compound  symmetry  method  formation energy [eV/atom]
Ca4Au5Ge2 (calcium gold germanide)  P2/m  r²SCAN  -0.71
Cu2MnGeTe2S2  Fmm2  r²SCAN  -0.37
ordered Na0.5Li0.5BaBr3  P2_1/c  r²SCAN+rVV10  -2.23
Sc-Co-Ni compound Sc2CoNi  Fm-3m  r²SCAN  -0.39
Zr5Si2Sb2  Cmce  r²SCAN  -0.93
CsTlHgS2 (cesium thallium mercury sulfide)  P2/c  r²SCAN+rVV10  -0.67
Rb3ZnF7  P4/mbm  r²SCAN  -2.37
CoPtS4  P2/m  r²SCAN+rVV10  -0.40
FeCo2Ge2 (iron cobalt germanide)  Pmma  r²SCAN  -0.05
CsAl(SeO4)2  C2/m  r²SCAN  -1.51
Y8C3NS4  R-3m  r²SCAN  -1.71
BiHg2I2 (bismuth mercury iodide)  P-1  r²SCAN+rVV10  -0.26
Ba2CdBiAs  Cmc21  r²SCAN+rVV10  -1.06
Sc3SbO7  C2221  r²SCAN  -3.10
C6H4Cl5NSTe2  P-1  r²SCAN+rVV10  -0.21
Y6ZnSe2S3  C2/m  r²SCAN  -1.88